La4FeCuO8 in Cmmm, -0.8% biaxial strain in the (010) plane by PET-OMat-S (machine-learned potential) → energy relative to the unstrained structure 1.618 meV/atom, avg. in-plane stress (+ = tension) -2.178 GPa
Sr4HgCdGe2 in R-3m, #166, (11-20) in-plane biaxial strain of -3% by DFT (PBEsol) → energy relative to the unstrained structure 14.80 meV/atom, avg. in-plane stress (+ = tension) -2.865 GPa
monoclinic sodium hydroxide, (001) in-plane biaxial strain of -2% by PET-MAD-S 1.6 (machine-learned potential) → energy relative to the unstrained structure 3.027 meV/atom, avg. in-plane stress (+ = tension) -2.505 GPa
h-boron nitride in P63/mmc, #194, +2.4% axial strain in the [1-100] direction by r2SCAN+rVV10 → energy relative to the unstrained structure 13.17 meV/atom, σ (uniaxial, tension positive) 20.25 GPa
MgHgZn2Te4 in P-4m2, #115, -0.75% axial strain in the [100] direction by PET-OMat-S (machine-learned potential) → energy relative to the unstrained structure 0.240 meV/atom, σ (uniaxial, tension positive) -0.330 GPa
β-Sn3N4 in P63/m, -2% uniaxial strain along [0001] by DFT (PBE) → energy relative to the unstrained structure 4.766 meV/atom, σ (uniaxial, tension positive) -4.443 GPa
ordered AlAs0.5P0.5 in P-4m2, #115, -1.5% axial strain in the [001] direction by DFT-LDA → energy relative to the unstrained structure 1.179 meV/atom, σ (uniaxial, tension positive) -1.152 GPa
BC8 tin, +1% axial strain in the [001] direction by GFN1-xTB (tight binding) → energy relative to the unstrained structure 0.285 meV/atom, σ (uniaxial, tension positive) 0.313 GPa
HgMnS2 in Cm, #8, (001) in-plane biaxial strain of -1.6% by MACE-MPA-0 (machine-learned potential) → energy relative to the unstrained structure 2.872 meV/atom, avg. in-plane stress (+ = tension) -1.162 GPa
SnSi2Ge3 in I-4m2, -1.5% biaxial strain in the (001) plane by DFT-LDA → energy relative to the unstrained structure 4.395 meV/atom, avg. in-plane stress (+ = tension) -2.070 GPa
ordered In0.5Ga0.5P in P3m1, #156, (0001) in-plane biaxial strain of -3% by DFT (r2SCAN) → energy relative to the unstrained structure 22.69 meV/atom, avg. in-plane stress (+ = tension) -5.520 GPa
WMoSe2Te2 in P-6m2, #187, (0001) in-plane biaxial strain of -1.2% by rev-vdW-DF2 → energy relative to the unstrained structure 3.979 meV/atom, avg. in-plane stress (+ = tension) -2.302 GPa
VTa2NbO8 in Cmm2, #35, (001) in-plane biaxial strain of +2% by SevenNet-0 (machine-learned potential) → energy relative to the unstrained structure 7.523 meV/atom, avg. in-plane stress (+ = tension) 4.971 GPa
baddeleyite-type hafnia, (001) in-plane biaxial strain of +2.4% by DFT (PBEsol) → energy relative to the unstrained structure 16.70 meV/atom, avg. in-plane stress (+ = tension) 9.879 GPa
Co2NiSi6 in I4/mmm, +1% biaxial strain in the (001) plane by GFN1-xTB (tight binding) → energy relative to the unstrained structure 1.198 meV/atom, avg. in-plane stress (+ = tension) 1.187 GPa
TiSnS2Se2 in Cm, #8, uniaxially strained by -3.6% along [100], zero transverse strain by PET-OMat-S (machine-learned potential) → energy relative to the unstrained structure 6.605 meV/atom, σ (uniaxial, tension positive) -2.566 GPa